First-principles data

crystal, case, theory, remark, out-of-plane electric field Ez inside the film (negative if antiparallel to P) [MV/cm]
polar tetragonal (P4mm) PbZr0.5Ti0.5O3(001) slab between the (001) faces of two short-circuited copper electrodes, "16 cation planes thick, ending in (Zr,Ti)O2 below and PbO above, ordered alloy, fcc Cu strained to fit the film, single domain, polarized away from the top interface", RPBE on r2SCAN+rVV10 geometries, not checked against measurements; an interface reacted; a band edge may be pinned at the Fermi level, -2.0
short-circuited Mo(110)/ZrO2(001)/Mo(110) capacitor with a polar Pca2_1 film, "8 cation planes thick, bcc Mo strained to fit the film, abrupt single-domain model, polarization counted from cubic fluorite, with 1/2 F added for each outermost cation at its top interface, polarized toward the top interface", PBEsol on r2SCAN+rVV10 geometries, not checked against measurements, 0.8
a shorted capacitor of wurtzite GaN (0001) between NiO2-ended LaNiO3(001) electrodes, "8 cation planes thick, cubic perovskite LaNiO3 strained to fit the film, single domain", RPBE on r2SCAN+rVV10 geometries, not checked against measurements; an electrode reconstructed; an interface reacted; sensitive to spin, -0.3
zero-bias junction of FE Hf0.5Zr0.5O2(001) (Pca2_1) with O-terminated RuO2(100) on both sides, "8 cation planes thick, ordered alloy, rutile RuO2 strained to fit the film, abrupt single-domain model, polarization counted from cubic fluorite, with 1/2 O removed and 1/2 N added for each outermost cation at its top interface, polarized toward the top interface", PBEsol on r2SCAN+rVV10 geometries, not checked against measurements; an electrode reconstructed; the film became distorted at an interface, -9.5
short-circuited Ru(0001)/HfO2(111)/Ru(0001) capacitor with a polar Pca2_1 film, "6 cation planes thick, hcp Ru strained to fit the film, abrupt single-domain model, polarization counted from cubic fluorite, with 1/2 N added for each outermost cation at its top interface, polarized away from the top interface", RPBE on r2SCAN+rVV10 geometries, not checked against measurements, -1.1
a shorted capacitor of polar (Pca21) Hf0.5Zr0.5O2 (001) between Ti-ended TiN(111) electrodes, "8 cation planes thick, ordered alloy, rock-salt TiN strained to fit the film, abrupt single-domain model, polarization counted from cubic fluorite, with 1/2 N added for each outermost cation at its top interface, polarized away from the top interface", LDA on r2SCAN+rVV10 geometries, not checked against measurements; the film became distorted at an interface, -4.3
tetragonal P4mm PbZr0.5Ti0.5O3(001) slab between two Rh-terminated RhAl(001) contacts held at the same potential, "16 cation planes thick, ending in (Zr,Ti)O2 below and PbO above, ordered alloy, CsCl-type RhAl strained to fit the film, abrupt single-domain model, polarized toward the top interface", PBEsol on r2SCAN+rVV10 geometries, not checked against measurements; the electrode is strained by up to 5.2%, -1.4
ferroelectric orthorhombic (Pca2_1) Hf0.5Zr0.5O2(001) sandwiched between RuAl(110) electrodes under short-circuit conditions, "8 cation planes thick, ordered alloy, CsCl-type RuAl strained to fit the film, abrupt single-domain model, polarization counted from cubic fluorite, with 1 O removed for each outermost cation at its top interface, polarized away from the top interface", LDA on r2SCAN+rVV10 geometries, not checked against measurements, 1.6
polar tetragonal (P4mm) PbZr0.5Ti0.5O3(001) slab between the (001) faces of two short-circuited chromium electrodes, "17 cation planes thick, ending in (Zr,Ti)O2, ordered alloy, bcc Cr strained to fit the film, abrupt single-domain model", LDA on r2SCAN+rVV10 geometries, "not checked against measurements; carriers spilled into the film in r2SCAN+rVV10, so barriers and fields reflect a pinned band edge, not the interface", -1.6
a shorted capacitor of tetragonal (P4mm) KNbO3 (001) between Ag(001) electrodes, "17 cation planes thick, ending in NbO2, fcc Ag strained to fit the film, started as one domain, polarity named as it started", RPBE on r2SCAN+rVV10 geometries, "not checked against measurements; the film split into two opposed domains, so its polarization and field are only means; sensitive to the k-mesh; carriers spilled into the film in r2SCAN+rVV10, so barriers and fields reflect a pinned band edge, not the interface; rough, as the potential in the film isn't linear", 0.1
short-circuited W(110)/ZrO2(001)/W(110) capacitor with a polar Pca2_1 film, "8 cation planes, body-centred cubic W strained to fit the film, ideally sharp interfaces, monodomain, P taken relative to cubic fluorite, top interface with 1/2 F added and 1/2 O removed per outermost cation, P toward the top interface", PBEsol on r2SCAN+rVV10 geometries, not checked against measurements, -0.2
short-circuited Ru(0001)/ZrO2(111)/Ru(0001) capacitor with a polar Pca2_1 film, "6 cation planes thick, hcp Ru strained to fit the film, abrupt single-domain model, polarization counted from cubic fluorite, with 1/2 O removed for each outermost cation at its top interface, polarized toward the top interface", RPBE on r2SCAN+rVV10 geometries, not checked against measurements, -0.8
parallel-plate capacitor of wurtzite-type Al0.67Sc0.33N(0001) with both Mo(110) plates grounded, "8 cation planes thick, ordered alloy with zigzag chains of the rarer cation, bcc Mo strained to fit the film, single domain, with In in place of all the outermost cations at its top interface, polarized toward the top interface", LDA on r2SCAN+rVV10 geometries, not checked against measurements; an interface reacted, 1.1
a shorted capacitor of polar (Pca21) ZrO2 (001) between Nb(110) electrodes, "8 cation planes thick, bcc Nb strained to fit the film, abrupt single-domain model, polarization counted from cubic fluorite", RPBE on r2SCAN+rVV10 geometries, not checked against measurements, -1.0
"MFM capacitor at 0 V (ferroelectric: Pca21 HfO2 (001), both electrodes: Ni-terminated NiSi2 (001))", "tFE = 8 cation layers, NiSi2 (fluorite type) strained to match the FE, single domain, abrupt electrode/FE interfaces, P = 0 for cubic fluorite", RPBE on r2SCAN+rVV10 geometries, not checked against measurements; the electrode is strained by up to 6.7%, 2.9
short-circuited W(110)/Hf0.5Zr0.5O2(001)/W(110) capacitor with a polar Pca2_1 film, "8 cation layers thick, ordered alloy under +1% biaxial strain, bcc W strained to match the film, abrupt interfaces, single domain, polarization relative to cubic fluorite", TASK on r2SCAN+rVV10 geometries, not checked against measurements, 3.3
Pca21 Hf0.5Zr0.5O2(001) capacitor with LaO-terminated LaNiO3(001) electrodes under short-circuit boundary conditions, "8 cation planes thick, ordered alloy, cubic perovskite LaNiO3 strained to fit the film, abrupt single-domain model, polarization counted from cubic fluorite", self-consistent HSE06 on r2SCAN+rVV10 geometries, not checked against measurements; the electrode is strained by up to 6.2%; an electrode reconstructed; a hybrid is unreliable in the metal, -4.3
wurtzite-phase GaN(0001) capacitor with SrO-terminated SrVO3(001) top and bottom electrodes shorted together, "8-cation-plane slab, perovskite SrVO3 (cubic phase) strained in plane to fit the ferroelectric, abrupt interfaces, no domain walls", LDA on r2SCAN+rVV10 geometries, "not checked against measurements; an electrode reconstructed; sensitive to spin; carriers spilled into the film in r2SCAN+rVV10, so barriers and fields reflect a pinned band edge, not the interface", -15.3
shorted capacitor of wurtzite Al0.67Sc0.33N (0001) on Al(111) and under Ru(0001), "8 cation planes thick, ordered alloy with zigzag chains of the rarer cation, fcc Al and hcp Ru strained to fit the film, abrupt single-domain model, polarized away from the top interface", PBEsol on r2SCAN+rVV10 geometries, not checked against measurements, -1.7
polar tetragonal (P4mm) BaTiO3(001) slab between the (001) faces of two short-circuited rhodium electrodes, "17 cation layers, BaO-terminated, fcc Rh electrodes clamped to the film's in-plane lattice, abrupt interfaces, single-domain state", PBEsol in Quantum ESPRESSO on r2SCAN+rVV10 geometries, not checked against measurements; a band edge may be pinned at the Fermi level, 1.2